According to r2SCAN+rVV10, orthorhombic barium yttrium copper selenide BaYCuSe3 (Cmcm) (for T = 600 K) has a v_median of heat carriers along the axis of largest κ of 1.7 km s⁻¹ and a κ-weighted median phonon lifetime for transport along the most conductive direction of 4.4 ps.